DFT results

crystal  space group  case  method  remark  surface formation energy [J/m2]
AuGa  Pnma  (110) surface, 4.7 Å film  SG4  doubtful: it includes the strain energy of another functional's geometry  0.99